formula & symmetry & case & method & remark & result \\
\hline
(NH2 + H)/Si(100)-(2×1) (1 NH2 and 1 H per dimer, all NH2 on the same side of the row) & - & reaction NH2* + BuSH → SBu* + NH3 (BuSH = butanethiol), A = 1.18 nm² per cell & rev-vdW-DF2//r2SCAN+rVV10 & r2SCAN+rVV10 missed its lab check on barriers & activation barrier from the adsorbed state 0.43 eV; ETS relative to the separated reactants -0.10 eV \\
removal of CH2F from gaseous CH2FCF3 to leave CF3 & - & parent molecule: 1,1,1,2-tetrafluoroethane & PBE0-D3(BJ)//ωB97X-D3(BJ) & not checked against measurements & bond dissociation energy at 0 K 3.96 eV \\
reaction C2F3Cl(g) + e⁻ → CF2CCl⁺(g) + F(g) + 2e⁻ & - & parent molecule: chlorotrifluoroethylene & r2SCAN-D4//ωB97X-D3(BJ) & a ground state's spin is unsure & thermochemical reaction threshold ΔE(0 K) 14.38 eV \\
layered hexagonal phase of AlN containing magnesium at 16.7% and tantalum at 8.33% of the cation sites, constrained to stay flat & - & Al36Mg8Ta4N48 SQS supercell, one configuration, coherent with wurtzite (0001) at -1% biaxial strain & r2SCAN+rVV10 & - & effective number of nearest neighbors of Al 3.4; average length of bonds to Al 1.816 Å; effective number of nearest neighbors of Mg 3.9; average length of bonds to Mg 1.953 Å; effective number of nearest neighbors of Ta 4.0; average length of bonds to Ta 1.929 Å \\
gaseous YCl3 & - & name: yttrium trichloride & ωB97M-V//ωB97X-D3(BJ) & - & energy change on structural relaxation of the cation after vertical ionization -0.98 eV; ΔE_relax (anion, neutral geometry → anion geometry) -0.12 eV \\
ZrAl & Cmcm & 0.2 at.% excess Zr & PBEsol + transition-state theory with r2SCAN vibrations & the same calculation in r2SCAN missed its lab check on diffusion in compounds; a lower path may exist & Ea of Zr net-transport diffusivity (not tracer) at 300 °C, ∥ c 2.07 eV; log10 of the mass-transport (non-tracer) diffusion coefficient of Zr along the c axis in cm²/s at 100 °C -33.8; log10 of the mass-transport (non-tracer) diffusion coefficient of Zr along the c axis in cm²/s at 300 °C -24.0; log10 of the mass-transport (non-tracer) diffusion coefficient of Zr along the c axis in cm²/s at 400 °C -21.3 \\
amorphous quaternary In-Ga-Zn-O oxide, In:Ga:Zn = 5:1:6 by atom count & - & - & r2SCAN meta-GGA & a learned potential made the glass & P(CN = 4) for Ga 86 %; P(CN = 5) for Ga 14 % \\
CH2NH2* → CH2NH* + H* on Mo(110) & - & - & harmonic transition-state theory on optB88-vdW//rev-vdW-DF2 & the same calculation in rev-vdW-DF2 missed its lab check on barriers & base-10 logarithm of the forward reaction rate constant in s⁻¹ at 200 °C 4.4; base-10 logarithm of the forward reaction rate constant in s⁻¹ at 300 °C 5.9; base-10 logarithm of the forward reaction rate constant in s⁻¹ at 400 °C 6.9; log10 kb (s⁻¹ per site, unit coverages) at 300 °C -2.4 \\
hydrogenated a-SiC containing 42 atom % H (Si40C44H60 supercell) & - & reaction Si-CH3 + H2 → Si-H + CH4 of one molecule with one Si-CH3 bond, at one 1.88 Å bond picked for a low transition state and for a low product, with the attacked Si bonded to 2 C and 2 Si, and the leaving C to 3 H and 1 Si at angles of 108°, 109° and 114° to the bond, before the molecule comes & r2SCAN+rVV10 & the glass is a bond-switching model & net charge on the attacked Si by Bader partitioning 1.65 e; Bader charge q(C) of the leaving atom -0.69 e \\
reaction TiF4(AsH3)(g) + e⁻ → TiF3(AsH3)⁺(g) + F(g) + 2e⁻ & - & - & PBE0-D3(BJ)//ωB97X-D3(BJ) & not checked against measurements & thermochemical reaction threshold ΔE(0 K) 12.72 eV \\
beta-Si3N4 & P63/m & Ti on Si's site next to a vacancy of N, charge -3, spin 1, on the N site with 3 Si at a mean 1.74 Å, about Cs symmetry, nucleus: Si with 4 N at 1.71 to 1.75 Å, 5.14 Å from the atom with the most spin, mean of 2 alike & PBEsol on HSE06 geometries & the ground state is unsure; the isotropic part lacks core polarization & ²⁹Si Fermi contact term -9.41 MHz; axial spin-dipolar term b of the ²⁹Si A-tensor (A∥ = a_iso + 2b) -0.32 MHz \\
wurtzite AlN alloyed with Zn and Ti at 8.33% and 8.33% of the cation sites, respectively & - & (0001)-oriented film at -2% biaxial strain, single Al40Zn4Ti4N48 special quasirandom structure & r2SCAN+rVV10 & not checked against measurements & static dielectric tensor component ε11 = ε22 at constant strain (3 ∥ c) 8.46; ε∥(0) for E ∥ c at fixed strain 10.71 \\
interstitial hydrogen in amorphous indium gallium zinc oxide (In:Ga:Zn = 3:1:1) & - & Fermi level at the conduction band edge, relative to ½H2 & HSE06 (relaxed in HSE06) & a learned potential made the glass; not checked against measurements & spread (σ) between samples of the formation energy at the lowest-energy site, charge state +1 0.13 eV; std. dev. over samples of E_form at the lowest-energy site (charge -1, hydride sites only at charge -1) 0.13 eV \\
anatase polymorph of TiO2 with 2 In and 2 Ta incorporated substitutionally at Ti sites for every 8 formula units & - & most favorable arrangement found, no external stress & DFT (PBEsol) & the same calculation in r2SCAN+rVV10 missed its lab check; these methods wrongly put other TiO2 phases below rutile & E_rel (rutile reference) -19.0 meV per formula unit \\
aqueous conversion of [NbOF3(OH)2]²⁻ (octahedral, singlet) to [NbO2F3]²⁻ (trigonal bipyramidal, singlet) & - & any H2O consumed or released counted as liquid water & ωB97M-V/SMD//B3LYP-D4 with no outer waters & not checked against measurements & standard Gibbs free energy change at 25 °C 12.1 kJ/mol \\
gaseous RhCp(C4H6) & - & name: (butadiene)(cyclopentadienyl)rhodium & PBE0-D3(BJ)//ωB97X-D3(BJ) & not checked against measurements & vertical ionization potential 7.18 eV; AIE 6.73 eV \\